DFT results

SiCl₂I₂(ads) → SiClI₂(ads) + Cl(ads) on NiSi(010) (Ni/Si termination, b < a < c)
functional: RPBE//rev-vdW-DF2
remark: not checked against measurements
ΔEr (each adsorbed species calculated separately): -1.13 eV

gas-phase reaction of Ru(CH₂CHCHCH₂)(CO)₂ with CH₃CH₂I giving the oxidative-addition product Ru(CH₂CHCHCH₂)(C₂H₅)I(CO)₂
functional: ωB97X-D3(BJ)
singlet TS entropy relative to isolated reactants (T = 298 K, p = 1 bar): -191.4 J/(mol K)
ΔE_ZPE (singlet TS minus separated reactants): 1.1 kJ/mol